Computed values

- Si2N2O (Cmc21), Al on Si's site next to a vacancy of O, charge +1: r2SCAN (remark: the vacancy's electrons may be shared out unevenly) Bader charge of N (one atom 3.4 Å from the defect's centre) -2.31 e, Bader charge of Si (one atom 3.5 Å from the defect's centre) 3.12 e, Bader charge of N (mean over 2 atoms 3.5 Å from the defect's centre) -2.28 e, Bader charge of N (one atom 3.8 Å from the defect's centre) -2.28 e, Bader charge of Si (one atom 3.9 Å from the defect's centre) 3.13 e, Bader charge of Si (mean over 2 atoms 4.7 Å from the defect's centre) 3.13 e
- HfF4(100) surface, reaction Hf* + 4 F* + HNMe2(g) → Hf vacancy + HfF3(NMe2)(g) + HF(g) at a top Hf atom (originally bonded to 6 F), in-plane supercell area: 1.52 nm2: rev-vdW-DF2//r²SCAN+rVV10 (remark: r2SCAN+rVV10 missed its lab check on which materials etch) overall reaction energy per atom removed 3.75 eV
- gas-phase reaction AlBrI⁻ → AlBr⁻ + I: ωB97M-V//ωB97X-D3(BJ) (remark: not checked against measurements) dissociation energy at 0 K 3.91 eV
- amorphous multicomponent oxide with In, Ga and Zn cations in a mole ratio of 1:1:2, O atom (bonded to 1 Ga and 3 Zn at 1.89 to 2.07 Å), quenched sample no. 5, free of defects: LAK on r²SCAN geometries (remark: such values missed their lab check; a learned potential made the glass) quadrupole coupling C_Q of ¹⁷O -2.72 MHz
- the aqueous cleavage of the Si-O bond of Si(OH)2F-OSiH3 (a cluster model of SiO2) by OH⁻ with N(CH3)4⁺, 3 further explicit waters, etchant at 1 mol/L, its parts already together, associative path: PBE0-D3(BJ)/SMD//B3LYP-D4 (remark: this method missed its lab check) Gibbs energy of the reactant complex relative to the separated reactants (25 °C) -32.8 kJ/mol, Gibbs energy of the first transition state relative to the separated reactants (Si-O forms and 2 H transfers, 25 °C) 23.6 kJ/mol, Gibbs energy of the intermediate relative to the separated reactants (adduct, 25 °C) -23.8 kJ/mol, Gibbs energy of the second transition state relative to the separated reactants (Si-O breaks, 25 °C) 13.3 kJ/mol, Gibbs energy of the product complex relative to the separated reactants (25 °C) -39.4 kJ/mol
- CHCHCCHCHO* + O* → CCHCCHCHO* + OH* on Ru(0001): RPBE//rev-vdW-DF2 activation barrier from the separately adsorbed reactants 1.48 eV
- amorphous Ta2O5 with 4.7 OH/nm², reaction Ru(acac)2(CO)2 → Ru(acac)(CO)2* + acac* (Ru(acac)2(CO)2 = bis(acetylacetonato)dicarbonylruthenium), 1.27 nm² periodic slab model: r²SCAN+rVV10 (remark: not checked against measurements; one patch of a glass that a learned potential made; the slab has a lower form) reaction energy (from the separated reactants to the adsorbed products, with the surface annealed) -0.34 eV
- Pca2_1 Hf0.5Zr0.5O2 (001) slab in vacuum (4 cation layers), polar axis along c, alternating Hf/Zr layers, uptake of 2 H2O per 26 Å² on each face, face polarity labels taken from the as-cut slab: r²SCAN+rVV10 (remark: not checked against measurements; the film left that phase as it relaxed, and what it became depends on the search) excess energy per surface area (mean of both faces, relative to the crystal and free H2O at 0 K) -0.143 J/m², energy relative to the bulk monoclinic (P21/c) phase and free H2O at 0 K -19.6 meV per cation